When the substitutional-interstitial Cu-B pair (Cu on the Mo site) in Mo (No. 229) (cell with 108 lattice sites, defect–defect distance 2.05 Å, 2 bridging host atoms, B 4-fold coordinated to Mo) is calculated with RPBE on rescaled r2SCAN geometries (remark: not checked against measurements; the interaction reaches far, so further shells and periodic images may matter), the binding energy (positive if they attract) is -0.051 eV.